First-principles data

Q: What does DFT-HSE06 give for Magnéli phase W10O29 (remark: doubtful: the cell isn't fully relaxed)?
A: The theoretical energy band gap is 0.00 eV.

Q: What does DFT-HSE06 give for the barium zinc tungsten oxide Ba2ZnWO6 in Fm-3m?
A: The theoretical energy band gap is 4.55 eV.